Computed values

Formula  Symmetry  Case  Functional  Remark  Result
C11b Cr2Al  I4/mmm, No. 139  [001] axis strained uniaxially by +0.5%  DFT (PBEsol)  -  density of states N(E) averaged over approximately EF ± 0.2 eV 0.860 states/eV per atom; Fermi velocity averaged over the Fermi surface 2.729 10⁵ m/s; E_strain 0.216 meV atom⁻¹; axial stress under uniaxial loading (tensile positive) 1.182 GPa
In5N3As2  I4/mmm, No. 139  at a pressure of 6 GPa  r2SCAN meta-GGA  doubtful: the k-mesh, or the interpolation on it, may be too coarse  density of states N(E) averaged over approximately EF ± 0.2 eV 0.307 states/eV per atom